ordered Zr$_{0.5}$Ti$_{0.5}$O$_2$ in C2/m, $\mathrm{N_{O}}$ defect (site 1 of 4), 1/24 substitution; SevenNet-l3i5 (machine-learned potential); substitution energy 4.7 eV
Al$_4$BAs$_4$Sb in P1, $\mathrm{Pb_{Al}}$ defect (site 1 of 4), 1/12 substitution; rev-vdW-DF2; substitution energy 2.0 eV
Au-In-Sn compound Au$_2$In$_3$Sn in R3m, $\mathrm{Cd_{Sn}}$ defect, 1/4 substitution; r2SCAN (remark: doubtful); substitution energy -0.3 eV
rock-salt PbTe in Fm-3m, In substituting for Pb, 1 in 16; LDA (remark: doubtful: it includes the strain energy of another functional's geometry); substitution energy 0.4 eV
lithium titanium tungsten oxide (Li$_2$TiWO$_6$) in R3, $\mathrm{Ta_{W}}$ defect, 1/4 substitution; LAK (remark: doubtful: it includes the strain energy of another functional's geometry); substitution energy -0.1 eV
LuAsO$_4$ in I4$_1$/amd, $\mathrm{Mo_{As}}$ defect, 1/8 substitution; r2SCAN; substitution energy -0.9 eV
hafnium aluminum germanide (Hf$_8$Al$_3$Ge) in P422, $\mathrm{In_{Al}}$ defect (site 2 of 3), 1/6 substitution; PBEsol; substitution energy 0.8 eV
ordered Ge$_{0.75}$Si$_{0.25}$ in P3m1, $\mathrm{Al_{Si}}$ defect (site 2 of 2), 1/8 substitution; PBEsol; substitution energy 0.2 eV
Cr3Si-type V$_3$Ge, $\mathrm{Ga_{Ge}}$ defect, 1/8 substitution; PET-MAD-S 1.6 (machine-learned potential); substitution energy 0.6 eV
ordered Ge$_{1.5}$Si$_{1.5}$N$_4$ in P$\bar{6}$, $\mathrm{In_{Si}}$ defect, 1/6 substitution; PBE (remark: doubtful); substitution energy 5.2 eV
B2 RuTi in Pm$\bar{3}$m, $\mathrm{Sc_{Ti}}$ defect, 1/16 substitution; PBE (remark: doubtful); substitution energy 0.3 eV
calcium magnesium fluoride (CaMgF$_4$) in P4/mmm, $\mathrm{Na_{Ca}}$ defect, 1/4 substitution; vdW-DF2 (remark: doubtful: it includes the strain energy of another functional's geometry); substitution energy 6.8 eV
2H-MoS2 in P63/mmc, W substituting for Mo, under +0.75% of biaxial strain in the (0001) plane, 1 in 8; PET-OMat-S+D3(BJ) (machine-learned potential); substitution energy 0.2 eV
ordered Ga$_{0.5}$Al$_{0.5}$P$_{0.5}$As$_{0.5}$ in R3m, $\mathrm{In_{Al}}$ defect, 1/7 substitution; PBEsol; substitution energy 0.8 eV
ordered Ge$_{0.25}$Si$_{0.75}$ in P3m1, $\mathrm{Al_{Si}}$ defect (next to 1 Ge and 3 Si), 1/27 substitution; PET-OMAD-S (machine-learned potential); substitution energy 0.5 eV
brookite TiO2 in Pbca, Zr substituting for Ti, 1 in 16; MACE-MPA-0 (machine-learned potential); substitution energy -0.7 eV
ordered Cd$_{0.5}$Hg$_{0.5}$Te in R3m, $\mathrm{In_{Hg}}$ defect, 1/7 substitution; LDA (remark: doubtful); substitution energy 0.0 eV
RbKTiCl6 in F-43m, Sb substituting for Ti, 1 in 4; SevenNet-0 (machine-learned potential); substitution energy 4.2 eV
alpha-Li$_3$N, $\mathrm{Ni_{Li}}$ defect (6-fold site), 1/24 substitution; PET-OMat-S (machine-learned potential); substitution energy 1.4 eV
barium copper gallium phosphide (BaCuGaP$_2$) in I$\bar{4}$m2, $\mathrm{Ge_{Ga}}$ defect, 1/5 substitution; MACE-MPA-0 (machine-learned potential); substitution energy 1.0 eV
TaSnS2 in P63/mmc, I substituting for S, 1 in 16; r2SCAN+SOC (remark: doubtful: it includes the strain energy of another functional's geometry); substitution energy 1.8 eV
ordered Si$_{0.5}$Ge$_{0.5}$ in Iba2, $\mathrm{Al_{Ge}}$ defect, 1/16 substitution; PBE; substitution energy 0.1 eV
3C-SiC in F-43m, Sb substituting for Si, 1 in 16; MACE-MPA-0 (machine-learned potential); substitution energy 3.6 eV
Bi2SO5 in Aem2, Sn substituting for Bi (8-fold site), 1 in 8; PBEsol+D3 (remark: doubtful: it includes the strain energy of another functional's geometry); substitution energy 0.5 eV
Mo$_2$NbCN$_2$ in P3m1, $\mathrm{B_{C}}$ defect, 1/4 substitution; PET-MAD-S 1.6 (machine-learned potential); substitution energy 0.1 eV
Mo$_3$NbC$_2$N$_2$ in P3m1, $\mathrm{P_{C}}$ defect (next to 6 Mo), 1/8 substitution; PBEsol (remark: doubtful: it includes the strain energy of another functional's geometry); substitution energy 0.4 eV
BaSrSi4 in P2/m, Al substituting for Si (site 1 of 2), 1 in 16; PBEsol; substitution energy 0.1 eV
HgCd$_2$STe$_2$ in P3m1, $\mathrm{Bi_{Te}}$ defect (next to 1 Cd and 3 Hg), 1/8 substitution; PET-OMat-S (machine-learned potential); substitution energy 1.2 eV
ordered Hf$_{0.25}$Ti$_{0.75}$Si in Pm, $\mathrm{Ta_{Hf}}$ defect, 1/4 substitution; r2SCAN (remark: doubtful: it includes the strain energy of another functional's geometry); substitution energy 0.6 eV
ordered CsNaTe$_{0.5}$S$_{0.5}$ in P4mm, $\mathrm{As_{S}}$ defect, 1/4 substitution; PBE+D3 (remark: doubtful: it includes the strain energy of another functional's geometry); substitution energy 2.9 eV
1T-SnSe$_2$, $\mathrm{I_{Se}}$ defect, 1/18 substitution; LDA (remark: doubtful: it includes the strain energy of another functional's geometry); substitution energy -0.4 eV
cadmium zinc sulfide (Cd$_2$ZnS$_3$) in P3m1, $\mathrm{Mn_{Zn}}$ defect, 1/4 substitution; PBE; substitution energy 0.5 eV